We ran DFT-r2SCAN on an O atom (bonded to 3 Ga; 3.47 Å from the defect) at an O vacancy holding two H (charge 0; as two H on metals; the missing O was bonded to 2 Ga and 1 Zn; nearest metals Ga at 1.7 Å, Ga at 1.9 Å, Zn at 2.0 Å, Ga at 3.0 Å and Ga at 3.2 Å) in amorphous Ga-Zn-O with Ga:Zn = 5:1 (remark: not checked against measurements; a learned potential made the glass; with the core hole its sign may differ) and found that its O 1s binding energy shift without final-state effects, relative to the O average in the defect-free film is 0.17 eV and its initial-state O 1s core-level shift (CLS) from the same atom's binding energy in the pristine structure is 0.02 eV.